AgNiO2 [C2/m], (100) surface, 15.6 Å film by r2SCAN → total magnetic moment per atom 0.25 μB/atom
YNi2Al2 [I4/mmm], (1 0 0) surface, t_film = 6.0 Å by LDA (remark: doubtful: it includes the strain energy of another functional's geometry) → surface energy per unit area 1.80 J/m2
YPdZnGe2 [I-4m2], neutral Ge antisite on the Pd site (Ge(Pd)), vs. pure elements, 25 atoms/cell by HSE06 (remark: doubtful: it includes the strain energy of another functional's geometry) → formation energy 3.53 eV
CaLaSe2 [I4_1/amd], (0 0 1) surface, t_film = 8.9 Å by HSE06 → calculated Eg 0.00 eV